The reaction HfCl4 → HfCl3* + Cl* at a full inhibitor layer of isopropanol (bound by iPrOH + OH* → C3H7O* + H2O; 5.0 per nm²) on OH-terminated amorphous HfO2 (6.7 OH nm⁻²) (1.19 nm² cell, gas at 10 Pa) was studied in transition-state theory on r2SCAN+rVV10 (remark: not checked against measurements; from a constrained structure, not a true saddle; includes a rearrangement of the surface; one patch of a glass that a learned potential made; other bonds change too; the product can fall back, so it assumes a further step that takes 1 s; with estimated vibrations), where its log10 of net reaction events per site per second at 150 °C, disregarding competing reactions equals -10.7, its log10 of net reaction events per site per second at 250 °C, disregarding competing reactions equals -9.0 and its log10 of net reaction events per site per second at 350 °C, disregarding competing reactions equals -8.5.